DFT results

* amorphous Ge₀.₉Sm₀.₁O₁.₉₅ on top of gallium nitride: dielectric-dependent PBE0 (remark: a learned potential made the glass; 4f levels left out) calculated insulator gap 6.285 eV
* I4/m Nb5Te4(110) on R-3c Ga2O3(01-12): r²SCAN+rVV10 (remark: this method failed a lab check: work of separation) work of separation 0.72 J/m²
* β-Al0.25Ga1.75O3/β-Al1.25Ga0.75O3 on β-Al1.5Ga0.5O3(010): a dielectric-dependent hybrid+SOC (remark: this method failed a lab check: barrier for holes) hole barrier from the first layer into the second 0.135 eV
* tetragonal magnesium silicon arsenide (001)/tetragonal AlGaAs₂ (001) [zincblende (100)] stack, lattice match 3: HSE06 hybrid DFT (remark: not checked against measurements) valence offset (film less substrate) -0.04 eV, conduction offset (film less substrate) -0.06 eV
* film of C₄₉-TiSi₂ on c-BN (001): r²SCAN with HSE06 band edges (remark: this method failed its lab check) electron barrier 3.48 eV, hole barrier 2.31 eV
* Sn₃Pt electrode on amorphous hafnium oxide: r2SCAN meta-GGA (remark: a learned potential made the glass; this method failed a lab check: effective work function on HfO₂) effective work function 4.273 eV
* I4/m Ti5Te4(110) on Fm-3m VN(100): r²SCAN+rVV10 work of separation 1.15 J/m², shortest distance across 2.02 Å, contact potential -0.05 eV
* chalcopyrite silver indium telluride (110)/chalcopyrite zinc tin antimonide (110) stack: r²SCAN+rVV10 with dielectric-dependent hybrid r²SCAN band edges (remark: not checked against measurements) valence offset (film less substrate) -0.57 eV, conduction offset (film less substrate) 0.03 eV
* tungsten dioxide (100) (tugarinovite type)–silver (111) interface: r²SCAN+rVV10 work of separation 1.16 J/m², work of adhesion (at most twice the metal's surface energy) 1.16 J/m², contact angle 94 degrees, spacing 2.14 Å
* cubic boron arsenide (111)B/titanium dioxide (110) (P4₂/mnm) stack: r²SCAN+rVV10 work of separation 1.14 J/m², shortest distance across 1.46 Å, interface dipole 0.25 eV
* film of gold on cadmium sulfide (0001): r²SCAN with HSE06 band edges (remark: this method failed a lab check: a barrier's change between two contacts on one III–V crystal; this method failed a lab check: a barrier's change between two nitrides or other such compounds on Si or Ge) electron barrier 0.85 eV, hole barrier 1.31 eV; vs lab value: Au on CdS: Schottky barrier for electrons = 0.78 eV (298 K, vacuum-cleaved surface, photoresponse)
* interface of CdMgSe (93.75% Cd) with indium arsenide (substrate: InAs(110)): HSE06+SOC (remark: this method failed a lab check: barrier for electrons) electron barrier from the first layer into the second -0.310 eV
* SnSe2 on Sb2Te2Se: HSE06 with r²SCAN's spin-orbit shift (remark: unreliable, as it has next to no gap) calculated lower sheet's gap 0.762 eV, calculated upper sheet's gap 1.452 eV
* orthorhombic Si₂CN₄ (100)/silica (100) (P4₁2₁2) stack: r²SCAN+rVV10 shortest distance across 1.63 Å
* Li-terminated lithium aluminate (101) (γ-LiAlO2 type)–chromium (110) interface: r²SCAN+rVV10 with HSE06 band edges electron barrier 1.63 eV
* Pt(001) on HfO2(−111) (baddeleyite structure): r²SCAN+rVV10 spacing 1.58 Å
* IrGe on InGaP2(110): r2SCAN meta-GGA interface energy 0.74 J/m²
* Ti(0001) on YF3(010) (β-YF3 structure): r²SCAN+rVV10 with HSE06 band edges electron barrier 3.05 eV
* hexagonal hafnium (10-11)/cubic gallium arsenide (110) stack: r²SCAN+rVV10 (remark: this method failed a lab check: work of separation) work of separation 2.57 J/m²
* Pt₃W electrode on amorphous alumina: r2SCAN meta-GGA (remark: a learned potential made the glass) work function of the parted electrode 5.069 eV, unrelaxed work of separation 1.293 J/m²
* Pm-3m RuAl(111) on P63/mmc Na3As(0001): r²SCAN+rVV10 (remark: this method failed a lab check: work of separation) work of separation 1.73 J/m²
* Mo₀.₅W₀.₅Te₂/MoTeS van der Waals heterostructure: r²SCAN+rVV10 with HSE06 band edges electron barrier from the lower sheet into the upper 0.962 eV
* film of trivanadium silicide on InGaAs₂ (001): r2SCAN meta-GGA interface energy 1.06 J/m²
* calcium carbonate (10−14) (calcite type)–iridium (001) interface: r²SCAN+rVV10 spacing 2.15 Å
* film of LaZn₅ on 3C-SiC (100): r2SCAN meta-GGA interface energy 1.80 J/m²
* amorphous P₀.₈Nb₀.₂O₂.₅ on top of gallium nitride: r²SCAN with hybrid band edges (remark: a learned potential made the glass; this method failed a lab check: barrier for electrons) electron barrier 3.082 eV
* PtSTe on WSe2: r²SCAN+rVV10 binding energy 15.97 meV/Å², spacing 3.703 Å, interface dipole -0.021 eV
* I4/m Ti5Se4(110) on Pnma BaCu2Se2(100): r²SCAN+rVV10 (remark: this method failed a lab check: work of separation) work of separation 1.16 J/m²
* cubic antiperovskite Ca₃PN (110)/orthorhombic Si₂CN₄ (100) stack: r²SCAN+rVV10 with HSE06 band edges valence offset (film less substrate) 2.89 eV, conduction offset (film less substrate) -1.26 eV
* PtW electrode on amorphous alumina: r2SCAN meta-GGA (remark: a learned potential made the glass) work function of the parted electrode 4.763 eV, unrelaxed work of separation 1.882 J/m²
* InTi on amorphous HfO2: r2SCAN meta-GGA (remark: a learned potential made the glass) work function of the parted electrode 3.670 eV, unrelaxed work of separation 1.809 J/m²
* Ni2Si on Si(110), with segregated Te: r²SCAN with HSE06 band edges (remark: this method failed its lab check) electron barrier 0.12 eV, hole barrier 1.00 eV